Calculated properties

Mo(PF3)4* → Mo(PF3)3* + PF3* on Mo(110); harmonic transition-state theory on optB88-vdW//rev-vdW-DF2 (remark: the same calculation in rev-vdW-DF2 missed its lab check on barriers; an earlier saddle may be higher); log10 of the forward rate constant in s⁻¹ (200 °C): 9.0; log10 of the forward rate constant in s⁻¹ (300 °C): 9.6; log10 of the forward rate constant in s⁻¹ (400 °C): 10.1; log10 of the backward rate constant in s⁻¹ (300 °C, per site at unit coverages): 3.1
elementary step cyclo[C(CHCH2)CCCHCH]* + O* -> cyclo[C(CHCH)CCCHCH]* + OH* on the Ru(10-15) surface; harmonic transition-state theory on optB88-vdW//rev-vdW-DF2 (remark: the same calculation in rev-vdW-DF2 missed its lab check on barriers); log10 of the forward rate constant in s⁻¹ (200 °C, per site at unit coverages): -1.8; log10 of the forward rate constant in s⁻¹ (300 °C, per site at unit coverages): 0.7; log10 of the forward rate constant in s⁻¹ (400 °C, per site at unit coverages): 2.5; log10 of the backward rate constant in s⁻¹ (300 °C, per site at unit coverages): 3.4
surface reaction N(CH3)2(ads) + CH3OH(ads) → HN(CH3)2(ads) + CH3O(ads) on W(110); harmonic transition-state theory on r²SCAN+rVV10//rev-vdW-DF2 (remark: the same calculation in rev-vdW-DF2 missed its lab check on barriers); log10 of the forward rate constant in s⁻¹ (200 °C, per site at unit coverages): 7.3; log10 of the forward rate constant in s⁻¹ (300 °C, per site at unit coverages): 8.3; log10 of the forward rate constant in s⁻¹ (400 °C, per site at unit coverages): 8.9; log10 of the backward rate constant in s⁻¹ (300 °C, per site at unit coverages): 2.3
step in which adsorbed C2H4 and adsorbed O react to give adsorbed CH2CH and adsorbed OH on Ir(211); harmonic transition-state theory on r²SCAN+rVV10//rev-vdW-DF2 (remark: the same calculation in rev-vdW-DF2 missed its lab check on barriers); log10 of the forward rate constant in s⁻¹ (200 °C, per site at unit coverages): -4.0; log10 of the forward rate constant in s⁻¹ (300 °C, per site at unit coverages): -0.9; log10 of the forward rate constant in s⁻¹ (400 °C, per site at unit coverages): 1.2; log10 of the backward rate constant in s⁻¹ (300 °C, per site at unit coverages): -2.4
Mo(HF)NF3* → MoNF3* + HF* on the Mo/N-terminated β-Mo2N(001) surface; harmonic transition-state theory on r²SCAN+rVV10//rev-vdW-DF2 (remark: the same calculation in rev-vdW-DF2 missed its lab check on barriers); log10 of the forward rate constant in s⁻¹ (200 °C): 9.7; log10 of the forward rate constant in s⁻¹ (300 °C): 10.3; log10 of the forward rate constant in s⁻¹ (400 °C): 10.7
Rh(CH2CHCH2)2* → Rh(CH2CHCH2)* + CH2CHCH2* on Rh(111); harmonic transition-state theory on rev-vdW-DF2 (remark: this method missed its lab check on barriers); log10 of the forward rate constant in s⁻¹ (200 °C): 9.2; log10 of the forward rate constant in s⁻¹ (300 °C): 9.9; log10 of the forward rate constant in s⁻¹ (400 °C): 10.4; log10 of the backward rate constant in s⁻¹ (300 °C, per site at unit coverages): 7.7
the reaction Co(Cp)* → Co* + (Cp)* on Co(0001); harmonic transition-state theory on rev-vdW-DF2 (remark: this method missed its lab check on barriers; the saddle has no imaginary mode on a rigid slab); log10 of the forward rate constant in s⁻¹ (200 °C): 7.3; log10 of the forward rate constant in s⁻¹ (300 °C): 8.1; log10 of the forward rate constant in s⁻¹ (400 °C): 8.6; log10 of the backward rate constant in s⁻¹ (300 °C, per site at unit coverages): 9.0
surface reaction SiI2N(C(CH3)(NCH3))(CH3)(ads) → Me-amd(ads) + SiI2(ads) on NiSi2(111) (Si termination), Me-amd: N,N'-dimethylacetamidinate; harmonic transition-state theory on optB88-vdW//rev-vdW-DF2 (remark: the same calculation in rev-vdW-DF2 missed its lab check on barriers; a reactant or product has no intact minimum); log10 of the forward rate constant in s⁻¹ (200 °C): 6.3; log10 of the forward rate constant in s⁻¹ (300 °C): 7.5; log10 of the forward rate constant in s⁻¹ (400 °C): 8.3
dissociation of adsorbed SiHI into adsorbed SiH and an adsorbed I atom on Ni-terminated δ-Ni2Si(100) (axes b < a < c); harmonic transition-state theory on r²SCAN+rVV10//rev-vdW-DF2 (remark: the same calculation in rev-vdW-DF2 missed its lab check on barriers); log10 of the forward rate constant in s⁻¹ (200 °C): 8.4; log10 of the forward rate constant in s⁻¹ (300 °C): 9.1; log10 of the forward rate constant in s⁻¹ (400 °C): 9.6; log10 of the backward rate constant in s⁻¹ (300 °C, per site at unit coverages): 5.2
HCl* + O* → OH* + Cl* step on the Al/Sc-terminated (111) facet of Al3Sc; harmonic transition-state theory on optB88-vdW//rev-vdW-DF2 (remark: the same calculation in rev-vdW-DF2 missed its lab check on barriers); log10 of the forward rate constant in s⁻¹ (200 °C, per site at unit coverages): 9.9; log10 of the forward rate constant in s⁻¹ (300 °C, per site at unit coverages): 10.1; log10 of the forward rate constant in s⁻¹ (400 °C, per site at unit coverages): 10.2; log10 of the backward rate constant in s⁻¹ (300 °C, per site at unit coverages): 6.5
the reaction Ti(NH2)Cl3* → Ti(HCl)(NH)Cl2* on N/Ti-terminated TiN(100); harmonic transition-state theory on optB88-vdW//rev-vdW-DF2 (remark: the same calculation in rev-vdW-DF2 missed its lab check on barriers); log10 of the forward rate constant in s⁻¹ (200 °C): -13.1; log10 of the forward rate constant in s⁻¹ (300 °C): -8.1; log10 of the forward rate constant in s⁻¹ (400 °C): -4.6; log10 of the backward rate constant in s⁻¹ (300 °C): 11.1